Computed values

crystal	space group	method	computed gap in the Hubbard-I limit, where it is zero or a 4f level sets it [eV]
EuOCl	R-3m	PBEsol with Hubbard-I f levels	3.2
NbEuLi2O2N2	Fmm2	PBEsol with Hubbard-I f levels	2.3